Calculated properties

Compound; Case; Theory; Remark; Result
amorphous SiO2 of low density; one CO molecule, at one cell's lowest site, centred 3.05 Å from the nearest atom of the undisturbed glass, closest contact C to O 2.93 Å, at rest; r2SCAN+rVV10; the glass is a bond-switching model; "guest harm. vib. freq. (highest, glass fixed) 2180 1/cm; 2nd highest harmonic vibrational wavenumber of the guest in the rigid glass 180 1/cm; rigid-host harmonic frequency ω of guest mode 3 (in descending order of frequency) 90 1/cm; 4th highest harmonic vibrational wavenumber of the guest in the rigid glass 80 1/cm; 5th highest harmonic vibrational wavenumber of the guest in the rigid glass 70 1/cm; 6th highest harmonic vibrational wavenumber of the guest in the rigid glass 40 1/cm"
m-phase HfO2(001) contacted on both sides by Ti3AlC(001); "O atom (bonded to 1 Al at 1.90 Å, 2 Hf at 2.05 to 2.17 Å and 1 Ti at 2.33 Å; 1.6 Å into the monoclinic HfO2(001) from the electrode's outer plane) in a stack"; r2SCAN; "one small model of the interface; the stack's own moments are left out"; "ground-state Bader charge of O -1.55 e; electron accumulation on the atom upon its core ionization, counted over bands within approx. 1 eV of the Fermi level -0.01"
Br filling a single Rh vacancy 0.5 Å beneath the MnP-type RhSi(011) surface with Si termination; b < a < c setting, Br relaxes off-site; BEEF-vdW on rescaled rev-vdW-DF2 geometries; "the same calculation in rev-vdW-DF2 missed its lab check on pure metals; metastable, as the impurity lies lower away from the site; reference state: a whole plane shifted sideways, so it may depend on the slab's size; reference state: metastable, as a structure with a displaced host atom lies lower"; segregation energy E_seg with respect to the same type of site at a depth of 3.3 Å (negative if this site is favoured) -3.90 eV
rutile TiO2; (100) film at +2% biaxial strain, space group Pnn2, the ideal rutile cell's axes; PBEsol; "the same calculation in r2SCAN+rVV10 missed its lab check; functionals disagree on how polar it is; the cell is polar, so this may be a frozen ferroelectric's response; r2SCAN+rVV10 missed a lab check of how strain shifts anatase's soft mode; undoped rutile TiO2 comes out much too soft"; "a-axis soft-mode frequency 142 1/cm; b-axis soft-mode frequency 119 1/cm; ω_soft (E ∥ c) 168 1/cm; soft-mode fraction of the ionic dielectric constant along a 0.97; proportion of the ionic dielectric response along b arising from the soft phonon 0.98; c-axis soft-mode contribution normalized to the c-axis ionic dielectric constant 0.96"
GaN(10-10), with one F on each top Ga and one H on each top N; etch step *GaF + *N + HF(g) + H2O(g) → *GaF-F + *N-H + H2O(g) (HF splitting its H-F bond over GaF and N, with H2O as the proton's relay), 0.99 nm² cell; r2SCAN+rVV10; "not checked against measurements; includes a rearrangement after desorption"; energy of the desorbed gaseous product relative to its adsorbed state -0.59 eV
free pair of neutral manganese and mercury atoms; lowest electronic state found, relative to the separated-atom limit; scalar-relativistic PBE0; not checked against measurements; "interatomic potential at 0.7 Å 762.4 eV; interatomic potential at 0.8 Å 444.3 eV; interatomic potential at 0.9 Å 271.3 eV; interatomic potential at 1 Å 171.8 eV; interatomic potential at 1.1 Å 112.4 eV; interatomic potential at 1.2 Å 75.87 eV"
monoclinic hafnium oxide; nearest-neighbor O_i–Zr_Hf pair, charge -2, atom: O with 1 Zr at 2.08 Å, 2 Hf at 2.11 to 2.17 Å and 6 O at 2.34 to 2.70 Å, part of the defect; r2SCAN ΔSCF; such values missed their lab check; "O 1s core-level shift with respect to the site-averaged pristine bulk value -1.53 eV; initial-state O 1s binding-energy shift with respect to the O site average in the pristine crystal -1.30 eV; screening contribution to the O 1s binding-energy shift vs. the oxygen site average in the pristine crystal -0.23 eV"
m-ZrO2(-111) hydroxylated with 4.5 bridging OH nm⁻²; "MoCl5 adsorbed on a full inhibitor layer of acetic acid (bound by AcOH + OH* → C2H3O2* + H2O; 4.5 per nm²), less one molecule per cell,, 1.33 nm² supercell"; transition-state theory on optB88-vdW//r2SCAN+rVV10; "not checked against measurements; with estimated vibrations"; "Arrhenius activation energy Ea,des for desorption of the intact molecule, T = 400 °C 1.00 eV; log10[k_des,mol (s⁻¹)] at 250 °C 8.1; log10[k_des,mol (s⁻¹)] at 400 °C 10.3; log10[k_des,mol (s⁻¹)] at 550 °C 11.6"
first intermediate in the aqueous cleavage of the Si-O bond of Si(NHSiH3)2(OH)-OSiH3 (a cluster model of silicon oxynitride) by HF; "3 further explicit waters, etchant at 1 mol/L, associative path; at this point: adduct"; B3LYP-D4/C-PCM; -; "length of the Si–O bond to the leaving group 1.744 Å; Si–F bond distance (new bond) 1.791 Å; angle between the newly formed bond and the leaving-group bond 178 °"
amorphous InGaZnO4; "O atom (bonded to 1 Ga and 2 Zn; to 2 Ga and 2 Zn without the defect; 3.92 Å from the defect) at an O vacancy holding one H (charge -1; as H on metal; the missing O was bonded to 1 In, 2 Ga and 1 Zn; nearest metals Ga at 1.8 Å, Ga at 2.1 Å, In at 2.3 Å, Zn at 2.4 Å and In at 3.7 Å)"; HSE06 on r2SCAN geometries; "such values missed their lab check; a learned potential made the glass; metals trap two of the electrons, and in HSE06 such forms are almost never as stable as charge +1"; NQCC C_Q for ¹⁷O 3.97 MHz
gas-phase dissociative electron attachment e⁻ + InCl2(Me-amd) → InCl2⁻ + Me-amd; Me-amd: N,N'-dimethylacetamidinato; ωB97M-V//ωB97X-D3(BJ); not checked against measurements; thermodynamic energy threshold E_thr at 0 K 0.22 eV
fluorine substituting for oxygen in amorphous Ga2O3; on a threefold-coordinated O site with Ga neighbors at 1.81, 1.87 and 1.92 Å in the pristine host; HISS; "a learned potential made the glass; not checked against measurements; one site in one model; includes a lasting rearrangement of the glass"; (+1/-1) thermodynamic transition level below the conduction band edge 0.48 eV